Computed values

aniline adsorbed on AlN(0001), with three F for every four top Al atoms (molecular adsorbate, areal density 1.00 nm⁻²) was studied in r2SCAN+rVV10 (remark: the slab has an unscreened polarization field; a bond of the surface opens), where its surface deformation energy equals 2.11 eV, its adsorbate deformation energy equals 0.27 eV, its ΔE_int of the deformed adsorbate and slab equals -5.99 eV and its nonlocal dispersion component of E_ads equals -0.55 eV.

Cleavage fracture on a (100) plane decorated with Ga_Mo substitutional defects in Mo [Im-3m] (2.52 Ga atoms/nm² (1 per 4 primitive surface cells), charge-neutral supercell, cleaved between atomic layers 1.58 Å apart) was studied in PBEsol on rescaled r2SCAN geometries (remark: not checked against measurements; may be of another magnetic state), where its ideal work of separation to form two relaxed surfaces equals 6.33 J/m².

Within r2SCAN, interstitial F in B-Nb₂O₅ (remark: the spin is unsure; a lower state may be missing; the guest may have taken a host atom's site) is found to have a number of unpaired spins in charge state +4 of 1, a number of unpaired spins in charge state +3 of 2, a number of unpaired spins in charge state +2 of 1, a number of unpaired spins in charge state +1 of 0.0, an on-site magnetic moment of F in the +4 charge state, integrated over the PAW sphere of 0.01 Bohr magnetons and an on-site magnetic moment of F in the +3 charge state, integrated over the PAW sphere of 0.00 Bohr magnetons.

The etch step (*O)3Si(CH3) + HF(g) + HF(g) → (*O)2SiF(CH3) + *OH + HF(g) (HF breaking the Si-O back bond, with a second HF as the proton's relay) on α-cristobalite SiO₂(101) with 4.9 Si-CH₃ per nm² (cell area 1.63 nm²) was studied in HSE06-D3(BJ)//r2SCAN+rVV10, where its calculated pre-reaction bandgap of the thin slab with surface states equals 7.36 eV, its slab HOMO energy vs. vacuum before the reaction step equals -8.14 eV, its vacuum-aligned LUMO level of the starting slab equals -0.78 eV, its calculated HOMO–LUMO gap of the thin slab after the step (including surface states, any gaseous product removed) equals 7.24 eV, its E_HOMO of the reacted slab (E_vac = 0, any gas product removed) equals -8.02 eV and its vacuum-aligned lowest unoccupied level of the product slab, free of gaseous products equals -0.78 eV.

the aqueous conversion of [Hf(C2H5O2)(OH)(H2O)6]²⁺ (dodecahedral, singlet, ligand bound by 1 alcohol O, protonated at alcohol O) to [Hf(C2H5O2)(OH)(H2O)5]²⁺ (pentagonal bipyramidal, singlet, ligand bound by 1 alcohol O, protonated at alcohol O) (balanced by liquid water; ligand, in any protonation state: ethylene glycol) was studied in ωB97M-V/SMD//B3LYP-D4 with 12 explicit outer waters and a learned potential's vibrations (remark: not checked against measurements; unsure by about 10 kJ/mol), where its standard ΔG at 25 °C equals 13.0 kJ mol⁻¹.

Within binary-encounter-Bethe (BEB) theory on G0W0 levels//ωB97X-D3(BJ), gaseous Si(O)HBr (name: bromohydridooxosilicon) (remark: not checked against measurements) is found to have an electron kinetic energy at the ionisation cross-section peak (E_peak) of 71 eV.

Within PBEsol on HSE06 geometries, interstitial vanadium in zinc-blende SiGe (an ordered alloy, charge +1, spin 2, about Td symmetry, nucleus: Si with 4 Ge at 2.40 Å, 6.06 Å from the atom with the most spin, mean of 12 alike) (remark: the ground state is unsure; not a gapped ground state in this method) is found to have an atomic spin population (Voronoi partitioning) of 0.013 electrons.

A pair made of Ga-site B and Ga-site Zn in alpha-GaN (charge 0, spin 1/2, about C1 symmetry, nucleus: Ga with 4 N at 1.89 to 1.95 Å, 1.94 Å from the atom with the most spin) was studied in PBEsol on HSE06 geometries, where its ⁶⁹Ga quadrupolar coupling constant CQ equals -17.4 MHz and its atomic spin population (Voronoi partitioning) equals -0.001 electrons.

Within r2SCAN+rVV10, Sb₂Te₃ [R-3m] (tetradymite structure, stretched along [2-1-10] under uniaxial stress) is found to have a minimum eigenvalue of the acoustic tensor at 5% tensile strain of 11.3 GPa.

Within r2SCAN, one impact of a neutral 15 eV Ar atom on free h-BN monolayer in vacuum (incident along the normal, on a line that passes 0.71 Å from B at the top and 0.73 Å from N at the top, slab at 0 K, at the moment of the greatest force on the projectile) (remark: not checked against measurements; one trajectory, not a mean) is found to have a system potential energy measured from that of the unperturbed target and the free projectile of 7.36 eV.

Within r2SCAN on HSE06 geometries, a pair made of Sn-site Ta and Sn-site Zn in cassiterite (SnO₂) (charge +1, spin 1, about C1 symmetry, nucleus: Ta with 6 O at 1.86 to 2.09 Å, part of the defect, 4.9 Å from the atom with the most spin) (remark: transition-metal guests' couplings missed their lab check; the isotropic part lacks core polarization; in a test radical the isotropic part was over 25% off the all-electron value) is found to have a ¹⁸¹Ta anisotropic hyperfine parameter b (A∥ = a + 2b) of -0.09 MHz.

V_O near the interface of amorphous Al₂O₃ deposited on monolayer MoS₂ (6.2 Å into the amorphous Al2O3 from interface 1, total charge 0, reaction: the O vacancy + H2 → 2 H on its cations) was studied in RPBE (remark: one path at one site in one model; may include a change elsewhere in the stack; the H2 is bound to the site; not checked against measurements), where its reaction energy equals -2.50 eV.

F on O's site in amorphous Ga-Zn oxide (Ga:Zn = 1:2) (at an O site originally bonded to Ga at 1.86 Å, Ga at 1.88 Å, Zn at 1.96 Å) was studied in HISS (remark: a learned potential made the glass; not checked against measurements; one site in one model), where its Fermi level, counted upwards from the conduction band minimum, at which the ion takes two electrons and parts into a neutral O vacancy and a distant ion (charge +1) equals -0.12 eV.

Within HSE06, a pair made of O-site Cl and Al-site Ge in α-Al₂O₃ [R-3c] (charge -1, spin 1/2, about C1 symmetry, nucleus: O with 4 Al at 1.86 to 1.99 Å, 2.81 Å from the atom with the most spin) is found to have a p-orbital spin population in the atom's PAW sphere of 0.023 electrons.

Within HSE06, Pt on In's site in wurtzite InN [P63mc] (remark: an unsure finite-size correction; spin-orbit coupling matters here, and is left out; less sure for a partly filled d or f shell; a lower state may be missing; this method missed its lab check) is found to have a double donor level (+2/+1) above Ev of 0.50 eV and a double donor level (+2/+1) below Ec of 0.18 eV.

Within LAK with a full core hole on r2SCAN geometries, an O atom (neighbours Zn at 2.02 Å (which has 4 O), In at 2.16 Å (5 O), In at 2.16 Å (6 O), In at 2.39 Å (7 O)) in In-Ga-Zn oxide (amorphous, 4:1:1 metal atomic ratio) (non-defective cell, melt-quench realization 6, spectrum broadened by 1 eV, photon energies calibrated using the experimental ZnO peak) (remark: such values missed their lab check; a learned potential made the glass) is found to have an E_onset (O K-edge, σ = 0.25 Mb) of 531.56 eV, a centroid energy of the O K-edge absorption spectrum between 528 and 548 eV of 537.99 eV, a 1st peak energy in O K-XANES (of 2 peaks) of 533.7 eV and an energy of the 2nd of 2 peaks in the O K-edge XANES of 537.3 eV.

a single Sc_Si defect 4.4 Å beneath the Si-terminated t-WSi₂(112) surface was studied in rev-vdW-DF2 (remark: this method missed its lab check on pure metals), where its E_f(Sc_Si) with respect to solid Sc and Si equals 0.92 eV.

A Hf atom (bonded to 6 O at 2.04 to 2.29 Å; 3.4 Å from the defect's centre; 5.1 Å into the amorphous HfO2 from the interface) at interstitial H (charge +1; 6.7 Å into the amorphous HfO2 from the interface) in a stack of monolayer WSe₂ capped with amorphous HfO₂ was studied in r2SCAN ΔSCF on HSE06+D3(BJ) geometries (remark: atoms' shifts narrowly missed their lab check; one small model of the interface; includes a wider rearrangement of the stack; the frozen core made Hf's shifts 21% too large in test molecules), where its ΔEB(Hf 4f) referenced to the average line position inside the a-HfO₂ layer without the defect equals 0.55 eV.

Within r2SCAN+rVV10//rev-vdW-DF2, AlH3(N(CH3)3) adsorbed on Ru(0001) precovered with 1.3 hfac per nm² (1.59 nm² cell, hfac: hexafluoroacetylacetonate) (remark: the same calculation in rev-vdW-DF2 missed its lab check on clean surfaces; it may split as it lands) is found to have an E_ads (negative if bound) of -5.10 eV.

the reaction SiH3N(CH3)2* → SiH2N(CH3)2* + H* on Si-terminated Mo3Si(110) precovered with 7.4 Br per nm² (1.35 nm² cell) was studied in optB88-vdW//rev-vdW-DF2 (remark: the same calculation in rev-vdW-DF2 missed its lab check on clean surfaces' barriers; getting through the layer probably has a higher barrier), where its energy barrier for the surface reaction from the adsorbed initial state equals 1.20 eV and its Ea,app (from the gas-phase reactant) equals 0.64 eV.

the reaction Hf(N(CH3)2)2(NH2)(Cp)* → Hf(N(CH3)2)(NH2)(Cp)* + N(CH3)2* on Hf/N-terminated HfN(100) was studied in rev-vdW-DF2, where its length of the breaking Hf-N bond in the transition state equals 3.58 angstrom, its imaginary frequency of the transition state (magnitude, rigid slab) equals 113 1/cm, its net QTAIM charge on the adsorbate in the transition state equals -0.96 e and its zero-point energy correction to the forward activation energy equals -0.08 eV.

Within PBE0-D4//rev-vdW-DF2, the sublimation 1/2 In2(CH2SiMe3)4(dmae)2(s) → InC12H32NOSi2(g) (CH2SiMe3 has SMILES C[Si](C)(C)[CH2-]) (molecular crystal, space group C2/c, 2 formula units per primitive cell) (remark: the same calculation in rev-vdW-DF2 missed its lab check on differences between like compounds) is found to have a sublimation energy at 0 K without ZPE of 146.5 kJ mol⁻¹ and a heat of sublimation at 298 K (approximated as static energy − 2RT) of 141.6 kJ mol⁻¹.

Within PBEsol, Sb on 1L 1T-PtSe₂ (one adsorbed atom) (remark: the same calculation in r2SCAN+rVV10 missed its lab check on barriers) is found to have a ΔE_hop, easy direction of 0.640 eV.

the vapor-phase ligand metathesis of WH₃Cl₃ with SiH₄ giving WH₄Cl₂ and SiH₃Cl was studied in PW6B95-D3(BJ)//ωB97X-D3(BJ) (remark: not checked against measurements), where its molar reaction enthalpy ΔrH at T = 298 K equals 24.7 kJ mol⁻¹.

Within rev-vdW-DF2, CH2OH adsorbed on Al-terminated Ni2Al3(10-11) is found to have a minimum adsorbate–surface C–Al distance of 2.06 angstrom, a minimum adsorbate–surface O–Al distance of 1.96 angstrom, a C–H bond length in the adsorbate of 1.10 angstrom, a C–O bond length in the adsorbate of 1.51 angstrom and an O–H bond length in the adsorbate of 0.98 angstrom.

B interstitial at the coincidence-site-lattice interface between B20 CoSi(001) and Ti-terminated TiN(111) (one solute per 1.15 nm² of interface, lattice-matched at 6:15 surface cells with a 0° twist, mismatch strain of 1.5% and -2.4% taken up by TiN) was studied in r2SCAN (remark: not checked against measurements; an idealized interface, with no sites tried inside the TiN; r2SCAN probably overstates its magnetism; the host has moments that may be an artifact; the interface was relaxed in a higher electronic state; the conductor would break within itself first), where its ΔEFS of an interstitial solute, bulk CoSi site to CoSi fracture surface (negative if bound) equals -1.88 eV.

zinc blende AlN with Nd on 4.17% of the cation sites (stress-free, one quasi-random Al46Nd2N48 cell) was studied in LDA (remark: not checked against measurements), where its relative energy with respect to the wurtzite phase equals 50.6 meV per formula unit.

An O atom (bonded to 2 In, 1 Ga and 1 Zn; 2.84 Å from the defect) at an O vacancy holding two H (charge 0; as two H on metals; the missing O was bonded to 3 In and 1 Zn; nearest metals In at 2.0 Å, Zn at 2.1 Å, In at 2.2 Å, In at 2.3 Å and Zn at 3.6 Å) in amorphous In-Ga-Zn oxide (In:Ga:Zn = 2:1:2) was studied in r2SCAN (remark: such values missed their lab check; a learned potential made the glass), where its ¹⁷O NMR quadrupolar coupling parameter C_Q equals -3.63 MHz and its EFG asymmetry parameter η equals 0.78.

Within optB88-vdW//rev-vdW-DF2, decomposition of adsorbed Zn(C₂H₅)₂ to adsorbed Zn(C₂H₅) and adsorbed C₂H₅ on Ir(111) with 6.8 preadsorbed Cl atoms per nm² (supercell area of 1.03 nm²) (remark: the same calculation in rev-vdW-DF2 missed its lab check on clean surfaces' barriers; the saddle is mainly another motion than the bond's breaking) is found to have an Ea,app (from the gas-phase reactant) of -1.37 eV and a transition-state destabilisation relative to the clean surface, both energies referenced to the gas (positive = less stable) of 0.43 eV.

Cleavage along a (100) plane decorated with H interstitials in Ga₂O₃ [C2/m] (β-Ga2O3-type structure, b < c < a, β = 104°, 5.64 H/nm² (1 per primitive surface cell), charge-neutral cell, cleaved between atomic planes 1.83 Å apart, O-terminated on both faces) was studied in HSE06 on r2SCAN geometries (remark: not checked against measurements), where its segregation energy per H atom from the bulk to the relaxed fracture surface (negative for an embrittler) equals -0.77 eV, its relative change in relaxed work of separation with respect to the pure crystal equals -63.3 % and its ideal work of separation to form two relaxed surfaces equals 0.405 J/m².

Within RPBE on r2SCAN geometries, Mo-site Ge in MoP [P-6m2] (chemical-potential range limited by precipitation of the pure elements or by vacancies forming spontaneously, without other compounds as competing phases) (remark: not checked against measurements) is found to have a dissolution energy of Ge from bulk Ge (Mo-rich) of 3.84 eV and a dissolution energy of Ge from bulk Ge (P-rich) of 2.59 eV.

Within r2SCAN, an In atom (neighbours O at 2.08, 2.14, 2.17, 2.17, 2.24 and 2.29 Å; nearest metal Ga at 3.23 Å; 2.13 Å from the defect) at an O vacancy (charge +2; the missing O was bonded to 3 In; nearest metals In at 1.8 Å, In at 2.1 Å, In at 2.5 Å, In at 3.3 Å and Ga at 3.3 Å) in a-In-Ga-O (cation ratio In:Ga = 2:1) (remark: such values missed their lab check, which had only other elements; a learned potential made the glass; includes a lasting rearrangement of the glass) is found to have a ¹¹⁵In C_Q of -177 MHz and an EFG asymmetry parameter η of 0.27.